Calculated properties

Compound & Case & Theory & Remark & Stable charge state with the Fermi level at the VBM of monoclinic ZrO2 [e] & Charge state of lowest formation energy, Fermi level at the CBM of monoclinic ZrO2 [e] \\
\hline
vacant O site near the interface of (001)-oriented monoclinic ZrO2 on amorphous SiO2 & 3.5 Å into the amorphous SiO2 from interface 2, at a site bonded to 2 Si & HSE06 & one site in one model; shallow levels aren't counted; a nearby site is lower; a lower state of another sort isn't counted; includes a wider rearrangement of the stack & 2 & 0.00 \\